DFT results

formula & case & theory & remark & result \\
\hline
bare Cu(111) & reaction [C2H5O]* + Hf(MeCp)2Me(OMe) → Me* + [C2H5O]Hf(MeCp)2(OMe) (Hf(MeCp)2Me(OMe) = methoxo(methyl)bis(methylcyclopentadienyl)hafnium) at a full inhibitor layer of ethanol (bound by EtOH → C2H5O* + ½ H2; 4.7 per nm²), 1.48 nm² cell & r2SCAN+rVV10 & not checked against measurements & reaction energy with the products still adsorbed, referenced to the separated reactants -1.20 eV \\
decomposition of N2H4* to NH2NH* + H* over Mo(110) in the presence of coadsorbed cyclopentadienyl (Cp) at 1.7 nm⁻² & 1.75 nm² of surface per periodic cell & r2SCAN+rVV10//rev-vdW-DF2 & not checked against measurements & reaction energy relative to isolated adsorbed species, without coadsorbate interactions -1.42 eV \\
decomposition of adsorbed cyclo[CH(O)CH2CH2CHCHCH2CH2CH] to adsorbed 1,5-cyclooctadiene and adsorbed O on Ru(0001) & cod: 1,5-cyclooctadiene & optB88-vdW//rev-vdW-DF2 & not checked against measurements & reaction energy relative to isolated adsorbed species, without coadsorbate interactions -0.93 eV \\
surface reaction CH3CHC(O)CHCHCHC_ads → CH3CHC(O)CCHCHC_ads + H_ads on single-crystal Ir(111) & - & rev-vdW-DF2 & not checked against measurements & reaction energy relative to isolated adsorbed species, without coadsorbate interactions 0.22 eV \\
amorphous HfO2 with 6.7 OH per nm² & reaction benzotriazole → C6H4N3* + H* (by N-H scission), 1.19 nm² cell & r2SCAN+rVV10 & not checked against measurements; one patch of a glass that a learned potential made & reaction energy with the products still adsorbed, referenced to the separated reactants -1.56 eV \\
methylated amorphous SiO2 with 2.8 × 10¹⁴ Si-CH3/cm² and 1.4 × 10¹⁴ OH/cm² (SiOCH model) & reaction O-H* + B2H6 → O-BH2* + BH3* + H2 (with further changes of bonds), cell footprint 1.45 nm² & rev-vdW-DF2//r2SCAN+rVV10 & not checked against measurements; one patch of a glass that a learned potential made; the slab may have a lower form & overall reaction energy, separated reactants to separated products (annealed surface) 0.08 eV \\
surface reaction CCHCHCCHCO_ads → CHCCHCHC_ads + CO_ads over Rh(211) & - & RPBE//rev-vdW-DF2 & not checked against measurements & reaction energy relative to isolated adsorbed species, without coadsorbate interactions -1.10 eV \\
reaction Ni(acac)* → Ni(CH3C(O)CHC(CH2)O)* + H* on Ni/Si-terminated NiSi(111) & acac: acetylacetonate & rev-vdW-DF2 & this method puts whole depositions too far uphill & reaction energy relative to isolated adsorbed species, without coadsorbate interactions -0.01 eV \\
reaction Al(CH3CH(CH2)CH3)* + H* → Al* + CH3CH(CH3)CH3* on Al-terminated γ-TiAl(110) & - & rev-vdW-DF2 & this method puts whole depositions too far uphill & reaction energy relative to isolated adsorbed species, without coadsorbate interactions 0.87 eV \\
reaction of Rh(CH3CH(CH2)CH3)(CO)2* with H* to form Rh(CO)2* and CH3CH(CH3)CH3* on Al/Rh-terminated RhAl(110) & - & r2SCAN+rVV10//rev-vdW-DF2 & this method puts whole depositions too far uphill & reaction energy relative to isolated adsorbed species, without coadsorbate interactions -0.61 eV \\
decomposition of chemisorbed or physisorbed CH3CH2CH2CH to surface-bound CH3CH2CH2C and H on Al/Ni-terminated NiAl(110) & - & rev-vdW-DF2 & not checked against measurements & reaction energy relative to isolated adsorbed species, without coadsorbate interactions -0.34 eV \\
clean tungsten (110) surface & reaction SiH3(NiPr2) → SiH2(NiPr2)* + H* (SiH3(NiPr2) = (diisopropylamino)silane) at a full inhibitor layer of butanethiol (bound by BuSH → C4H9* + S* + ½ H2; 2.7 per nm²), less one molecule per cell,, cell footprint 1.48 nm² & optB88-vdW//r2SCAN+rVV10 & not checked against measurements & reaction energy with the products still adsorbed, referenced to the separated reactants -2.78 eV \\
monoclinic ZrO2(-111), hydroxylated (4.5 bridging OH per nm²) & reaction O-H* + Hf(MeCp)2Me(OMe) → O-Hf(MeCp)2Me* + MeOH (Hf(MeCp)2Me(OMe) = methoxo(methyl)bis(methylcyclopentadienyl)hafnium), cell footprint 1.33 nm² & optB88-vdW//r2SCAN+rVV10 & not checked against measurements & reaction energy with the products still adsorbed, referenced to the separated reactants -1.79 eV; reaction energy including product desorption, relative to the separated reactants -0.98 eV; energy required to desorb the gaseous product 0.81 eV \\
the reaction CH3N* → CH2N* + H* on Ru/Si-terminated CsCl-type RuSi(110) & - & rev-vdW-DF2 & not checked against measurements & reaction energy relative to isolated adsorbed species, without coadsorbate interactions 0.23 eV \\
reaction TiCpCl3* + Si* → TiCpCl2* + SiCl* on Si-terminated C49-TiSi2(021) (axes a < c < b) & - & rev-vdW-DF2 & this method puts whole depositions too far uphill; the surface itself rearranges & reaction energy relative to isolated adsorbed species, without coadsorbate interactions -1.77 eV \\